## SbNO (Cc), -0.5% biaxial strain in the (001) plane
BEEF-vdW results
elastic strain energy: 0.141 meV/atom
mean in-plane normal stress in the tension-positive convention: -0.138 GPa

## NaAlSe2 (C2), -1.2% uniaxial strain along [010]
DFT-PBEsol results
elastic strain energy: 0.317 meV/atom
uniaxial stress (+ tensile, − compressive): -0.232 GPa

## Co2AlSi (Fm-3m), +1.6% biaxial strain in the (110) plane, other dimensions held
MACE-MPA-0 (machine-learned potential) results
elastic strain energy: 8.712 meV/atom
mean in-plane normal stress in the tension-positive convention: 7.611 GPa

## hexagonal diamond Si (P63/mmc), -0.5% uniaxial strain along [0001]
DFT (LDA) results
elastic strain energy: 0.316 meV/atom
uniaxial stress (+ tensile, − compressive): -1.038 GPa

## NaO2Cl (C2/c), +1% uniaxial strain along [001]
r2SCAN+D3(BJ) results
elastic strain energy: 0.247 meV/atom
uniaxial stress (+ tensile, − compressive): 0.557 GPa

## In3AlP3Sb (Pmm2), +3% biaxial strain in the (100) plane, other dimensions held
DFT-PBEsol results
elastic strain energy: 20.59 meV/atom
mean in-plane normal stress in the tension-positive convention: 3.940 GPa

## HfTaPt10 (C2/m), -1% biaxial strain in the (001) plane
CHGNet 0.3.0 (machine-learned potential) results
elastic strain energy: 1.012 meV/atom
mean in-plane normal stress in the tension-positive convention: -0.988 GPa

## Ag2CdSiSe3Te (Cm), +3% biaxial strain in the (100) plane
vdW-DF-cx results
elastic strain energy: 6.441 meV/atom
mean in-plane normal stress in the tension-positive convention: 1.283 GPa

## VPt (P4/mmm), +1% biaxial strain in the (001) plane
PET-OMat-S (machine-learned potential) results
elastic strain energy: 3.456 meV/atom
mean in-plane normal stress in the tension-positive convention: 3.749 GPa

## SrAl2C2 (P-3m1), +2.4% biaxial strain in the (0001) plane
DFT-r2SCAN results
elastic strain energy: 14.36 meV/atom
mean in-plane normal stress in the tension-positive convention: 6.490 GPa

## SiSn (P-6m2), +1.6% biaxial strain in the (0001) plane
DFT (LDA) results
elastic strain energy: 5.782 meV/atom
mean in-plane normal stress in the tension-positive convention: 2.203 GPa

## LiI (P-3m1), +0.5% uniaxial strain along [1-100]
rev-vdW-DF2 results
elastic strain energy: 0.032 meV/atom
uniaxial stress (+ tensile, − compressive): 0.064 GPa